gas-phase reaction CCl2I⁻ → CClI⁻ + Cl by ωB97M-V//ωB97X-D3(BJ) (remark: not checked against measurements) => energy of dissociation at 0 K 3.26 eV
the gas-phase dissociation MoOCl2⁻ → MoCl2⁻ + O by ωB97M-V//ωB97X-D3(BJ) (remark: not checked against measurements) => energy of dissociation at 0 K 6.37 eV
neutral loss of RuCl4 from rearranged gaseous RuOCl4⁺ yielding O⁺ by ωB97M-V//ωB97X-D3(BJ) (remark: not checked against measurements; a ground state's spin is unsure) => energy of dissociation at 0 K 6.59 eV
gas-phase reaction SnH2Cl2⁻ → SnHCl2⁻ + H by ωB97M-V//ωB97X-D3(BJ) (remark: not checked against measurements) => energy of dissociation at 0 K 1.18 eV
gas-phase dissociation CuCl(PMe3)⁺ → CuCl + PMe3⁺ by ωB97M-V//ωB97X-D3(BJ) (remark: not checked against measurements; the double hybrid and the other functionals disagree) => energy of dissociation at 0 K 1.47 eV
the gas-phase dissociation Ag(PF3)⁺ → Ag + PF3⁺ by ωB97M-V//ωB97X-D3(BJ) (remark: not checked against measurements) => energy of dissociation at 0 K 5.15 eV
gas-phase dissociation SbEt⁻ → Sb⁻ + C2H5 by ωB97M-V//ωB97X-D3(BJ) (remark: not checked against measurements) => energy of dissociation at 0 K 1.93 eV
cleavage of free CrBr2⁺ into CrBr and Br with the charge retained on the Br fragment by ωB97M-V//ωB97X-D3(BJ) (remark: not checked against measurements) => energy of dissociation at 0 K 5.23 eV
gas-phase fragmentation of the IrO(OH)2⁻ anion to O⁻ and neutral Ir(OH)2 by ωB97M-V//ωB97X-D3(BJ) (remark: not checked against measurements; includes a large, rough spin-orbit shift; a ground state's spin is unsure; spin-contaminated) => energy of dissociation at 0 K 4.97 eV
gas-phase fragmentation of the FeBr(CO)2⁻ anion to Br⁻ and neutral Fe(CO)2 by ωB97M-V//ωB97X-D3(BJ) (remark: not checked against measurements; the double hybrid and the other functionals disagree; unsure, as CCSD(T) disagrees; spin-contaminated) => energy of dissociation at 0 K 2.28 eV
gas-phase dissociation BH2(SMe)⁺ → BH(SMe)⁺ + H by ωB97M-V//ωB97X-D3(BJ) (remark: not checked against measurements) => energy of dissociation at 0 K 1.79 eV
the gas-phase dissociation SH(NMe2)⁺ → SH + NMe2⁺ by ωB97M-V//ωB97X-D3(BJ) (remark: not checked against measurements; a ground state's spin is unsure; the ion is taken intact, though it has a lower isomer) => energy of dissociation at 0 K 3.58 eV
the gas-phase dissociation TaH2⁺ → TaH⁺ + H by ωB97M-V//ωB97X-D3(BJ) (remark: not checked against measurements) => energy of dissociation at 0 K 2.71 eV
gas-phase dissociation GeH(OMe)3⁺ → Ge(OMe)3⁺ + H by ωB97M-V//ωB97X-D3(BJ) (remark: not checked against measurements) => energy of dissociation at 0 K 1.10 eV
gas-phase dissociation IrMeCl3⁻ → IrMeCl2 + Cl⁻ by ωB97M-V//ωB97X-D3(BJ) (remark: not checked against measurements; a ground state's spin is unsure) => energy of dissociation at 0 K 2.23 eV
gas-phase dissociation ReMe3⁻ → ReMe2 + CH3⁻ by ωB97M-V//ωB97X-D3(BJ) (remark: not checked against measurements) => energy of dissociation at 0 K 3.08 eV